DFT results

Ti2Pt3 (C2/m); r²SCAN+rVV10; E_f -1.0 eV/atom
SrCaLaTaO6 (Cm); WC (remark: doubtful: it includes the strain energy of another functional's geometry); E_f -3.1 eV/atom